Calculated properties

Ca4Zr4S7O5 in P1, triclinic | r²SCAN (remark: doubtful: it includes the strain energy of another functional's geometry) | E_mix (ref. CaZrO3 and CaZrS3, both Pnma) 119.7 meV/atom